DFT results

With r2SCAN meta-GGA, we obtain for Ag7Se3F (#8) a Drude plasma frequency of 1.70 eV, an rms electron group velocity at EF of 3.85 ×10⁵ m/s, a ρ0 × λ of 69.0 ×10⁻¹⁶ Ω m², a minimum plasma energy ħω_p of 0.84 eV, a max. plasma freq. of 2.10 eV and a ρ × λ (best axis) of 44.1 ×10⁻¹⁶ Ω m². With r2SCAN meta-GGA, we obtain for Ag3IrO4 (#91) a volume per atom of 13.5 Å³ per atom. Calculations on Y3Fe6Co2Ni (R-3m) with r2SCAN meta-GGA (remark: metallic, and in good metals electrons carry most of the heat) yield a Pugh's ductility index (B/G) of 2.01, a longitudinal wave velocity of 5.20 km/s, a transverse acoustic velocity of 2.84 km/s, an average speed of sound of 3.17 km/s, a T_Debye of 378 K and a κph,min of 0.97 W/mK. Calculations on NpSb2O6 (#12) with r2SCAN+rVV10 yield a calculated VBM–CBM gap of 0.90 eV. Calculations on YSnGe2 (#123) with r2SCAN meta-GGA yield a bulk resistivity times mean free path along the axis where the product is largest of 10.5 ×10⁻¹⁶ Ω m². Calculations on Rh2PtSn (P4/mmm) with r2SCAN meta-GGA yield an average QTAIM charge of Rh of -0.21 e, an average QTAIM charge of Pt of -0.61 e and an average QTAIM charge of Sn of 1.03 e. With r2SCAN meta-GGA, we obtain for Sm6Co2Ga (#71) a NN Co–Co separation of 2.21 Å, a shortest Sm–Co bond length of 2.75 Å and a shortest Sm–Ga bond length of 3.06 Å. With r2SCAN shifted to the HSE06 gap, we obtain for BaCeW2N6 (Amm2) a calculated optical absorption onset relative to Eg of 0.43 eV, a photon energy hν at the 10 per micron onset of direct absorption of 1.58 eV, an α at 589 nm (direct transitions only) of 29 per μm and a limiting efficiency of a 0.5-micrometre-thick solar cell based on the direct absorption spectrum of 16.6 %. With r2SCAN meta-GGA, we obtain for Ag3Zn (#139) a bare Drude plasma energy of 9.20 eV, a minimum unscreened plasma energy over polarizations of 9.11 eV, a Q_LSP (−ε′/ε″) at 633 nm of 9.2, a solar absorptance at zero transmittance of 11 %, a visible light transmission (VLT) through a 10 nm film of 57 % and a bandwidth of hyperbolic dispersion of 0.00 eV. Calculations on CaYAg2 (#123) with r2SCAN meta-GGA yield a principal component of the electric field gradient at the calcium site of 0.92 ×10²¹ V/m², a calcium electric field gradient (EFG) asymmetry parameter of 0.00, an abs(CQ) for Ca of 0.911 MHz, a max. NQR freq. (Ca) of 0.195 MHz, a principal component of the electric field gradient at the yttrium site of -1.55 ×10²¹ V/m² and an yttrium electric field gradient (EFG) asymmetry parameter of 0.00. With r2SCAN+rVV10, we obtain for Rb2LiCaCl5 (#36) a ΔHf of -2.44 eV atom⁻¹. With r2SCAN+U, we obtain for RbMgPuCl6 (#163) a depth of the opposite-spin VBM below the overall VBM of 1.90 eV and an energy separation between the spin-up and spin-down conduction band minima of 1.69 eV.